Simulation summary

Task: estimate the PBEsol at r²SCAN's lattice result for a nearest-neighbor H(i)–Zr(Al) pair in alpha-Al2O3 in R-3c (charge -1, C3 symmetry).
Answer: d(H–Al) at the defect 1.705 Å